1. MnCoFe4 in Pm, #6: PBEsol magnetization M 1.94 μ_B/atom
2. AuCs2SbI6 in P4/mmm, #123: PET-MAD-S 1.6 (machine-learned potential) c44 7.44 GPa
3. hexagonal close-packed K: PBEsol (remark: doubtful) a 4.569 Å, unit-cell parameter c 7.652 Å, average nearest-neighbor distance 4.569 Å
4. SnTiPb2O6 in P4mm, #99: HSE03 computed band gap 2.73 eV
5. BiAg5S4Cl2 in Amm2, #38: HSEsol computed band gap 0.56 eV
6. FeAuTe2 in Cm, #8, uniaxial [100] strain of +4.5%, laterally clamped: PBEsol average nearest-neighbor distance 2.573 Å, distance from iron to the closest atom in its first coordination shell 2.506 Å, d_max from Fe to its first coordination shell 2.603 Å
7. elpasolite ScNaCs2Cl6: HSE06 computed minimum direct band gap 5.646 eV
8. ScLiN2F2 in P2_1/c, #14: PBEsol ρ 2.830 g cm⁻³, average nearest-neighbor distance 1.788 Å, a 5.096 Å, b-axis length 5.030 Å, unit-cell parameter c 5.487 Å, interaxial angle β in the conventional cell 100.3 degrees